Computed values

Compound & Case & Functional & Remark & Result \\
\hline
Al$_2$O$_3$(0001) (α phase, clean surface) & C atom (bonded to 3 H and N) of intact adsorbed HNEtMe, coverage 0.73 per nm² & r²SCAN+rVV10 & - & bond length d(C-H) 1.09 Å; bond length d(C-N) 1.48 Å; height relative to the topmost heavy atom of the surface before adsorption 2.7 Å \\
SiO$_2$(101) (α-cristobalite, OSiMe3: 2.4 nm⁻², OH: 2.4 nm⁻²) & C atom (in a molecule with no bond to the surface; bonded to 3 H and C; one of 2 alike) of intact adsorbed 3-hexyne, coverage 0.61 per nm² & r²SCAN+rVV10 & one of several forms of this termination; at best metastable, as a reacted form is lower & bond length d(C-H) 1.09 Å; r(C-C) 1.53 Å; height relative to the topmost heavy atom of the surface before adsorption -1.4 Å \\
bare monoclinic HfO2(001) & C atom (bonded to H, O and 2 C) of intact adsorbed AlMe2(OiPr), coverage 0.95 per nm² & r²SCAN+rVV10 & the surface is metastable, as it has a lower form; at best metastable, as a reacted form is lower; a bond of the surface opens & bond length d(C-H) 1.10 Å; bond length d(C-O) 1.49 Å; r(C-C) 1.51 Å; height relative to the topmost heavy atom of the surface before adsorption 2.3 Å \\